Computed values

Task: estimate the transition-state theory on r²SCAN+rVV10 result for the reaction Zn-O + H2O → Zn-OH + H-O of one molecule with one Zn-O bond in amorphous InGaZnO4 (at one 2.05 Å bond picked for a low transition state, with the attacked Zn bonded to 4 O, and the leaving O to 2 Ga and 2 Zn at angles of 99°, 113° and 126° to the bond) (remark: not checked against measurements; a learned potential made the glass; other bonds change too; the search is unsure in glasses with a metal; rough, as the saddle's unstable mode wasn't resolved; no tunnelling or back reaction).
Answer: log10 rate coefficient (s⁻¹, molecule already at the bond, 400 °C) 4.3, log10 per-bond rate (s⁻¹, equilibrated with 1 bar of gas, 400 °C) 4.1, log10 rate coefficient (s⁻¹, molecule already at the bond, 900 °C) 8.1 and log10 per-bond rate (s⁻¹, equilibrated with 1 bar of gas, 900 °C) 4.7